Simulation summary

compound & symmetry & case & theory & remark & result \\
\hline
a-InGaZnO$_4$ & - & In atom (neighbours O at 2.03, 2.13, 2.17 and 2.21 Å; H at 1.78 Å; nearest metal Zn at 3.01 Å; 1.78 Å from the defect) at an O vacancy holding one H (charge +1; as H on metal; the missing O was bonded to 3 In; nearest metals In at 2.0 Å, In at 2.1 Å, In at 2.3 Å, Zn at 3.1 Å and In at 3.1 Å) & LAK on r²SCAN geometries & such values missed their lab check, which had only other elements; a learned potential made the glass & indium-115 quadrupolar coupling C_Q 392 MHz; η$_Q$ 0.83 \\
H-terminated Ge(110) except at the reaction site & - & reaction H2O(g) → OH* + H* (dissociative adsorption) at two bonded surface atoms (bare Ge and bare Ge), cell cross-section 1.36 nm² parallel to the surface & RPBE//r²SCAN+rVV10 & r2SCAN+rVV10 missed its lab check on barriers & activation barrier from the adsorbed state 1.20 eV; E$_{TS}$ relative to separated reactants 0.98 eV; reverse reaction barrier 1.71 eV \\
one Mn atom on free-standing monolayer h-BN with a single B vacancy whose 3 rim atoms are replaced by O & - & where it lands, in a periodic sheet of 71 atoms & r²SCAN+rVV10 & - & ε$_{HOMO}$ relative to E$_{vac}$ on the atom's side -3.46 eV; lowest unoccupied molecular orbital (LUMO) energy with respect to the vacuum on the atom's side of the sheet -1.99 eV \\
amorphous In-Zn mixed oxide with a molar In-to-Zn ratio of 1:1 & - & O atom (neighbours Zn at 1.98 Å (which has 4 O), In at 2.14 Å (5 O), In at 2.15 Å (5 O), In at 2.22 Å (5 O); 2.43 Å from the defect) at an O vacancy holding one H (charge +1; as H on metal; the missing O was bonded to 4 In; nearest metals In at 2.1 Å, In at 2.1 Å, In at 2.4 Å, In at 2.5 Å and In at 3.6 Å) & r²SCAN ΔSCF & not checked against measurements; a learned potential made the glass; without the cell's charged background, about 0.2 eV higher per unit of positive charge & O 1s core-level shift (CLS) from the mean O binding energy in the pristine film 0.08 eV \\
OH-terminated α-cristobalite SiO$_2$(101) bearing 4.9 single Si–OH groups per square nanometer & - & N atom (in C9H27N3Sn; bonded to H, 2 C and Sn) of reacted Sn(iPr)(NMe2)3 (turned into C9H27N3Sn (with H2 from the slab, on O)), coverage = 0.61/nm2 & PBEsol ΔSCF on r²SCAN+rVV10 geometries & its lab check passed, but had no case like this; other products may be lower & BE(N 1s) relative to E$_{vac}$ of the surface prior to adsorption (single-line experimental calibration) 406.27 eV \\
Ni2Si & Pnma & F trapped at a vacancy of Ni, the lowest of the inequivalent Ni sites, F next to 1 Si, including the vacancy's formation, F taken from F2 gas, removed Ni referred to the pure element & r2SCAN & not checked against measurements & E$_{sol}$ (no ZPE) 0.28 eV; ZPE-corrected solution energy 0.30 eV \\
TaN(10$\bar{1}$1) surface reaction Ta(NH$_2$)Cl$_2$* → Ta(NH$_2$)Cl* + Cl* (ε phase, N-terminated slab) & - & - & harmonic transition-state theory on rev-vdW-DF2 & this method missed its lab check on barriers & 200 °C forward rate constant, log10(k/s⁻¹) 11.1; 300 °C forward rate constant, log10(k/s⁻¹) 11.4; 400 °C forward rate constant, log10(k/s⁻¹) 11.6; log₁₀(k_−1/s⁻¹), reverse step, per site with θ = 1 for each reacting adsorbate, T = 300 °C 6.2 \\
CHNH$_2$* → CNH$_2$* + H* on the Si-terminated C54-TiSi$_2$(111) surface & - & - & RPBE//rev-vdW-DF2 & - & E$_a$ from the adsorbed reactant 0.81 eV \\